| Crystal | Symmetry | System | Theory | Computed bandgap energy [eV] |
|---|---|---|---|---|
| rhombohedral tungsten hexachloride | R-3 | at a pressure of 4 GPa | rVV10 | 1.25 |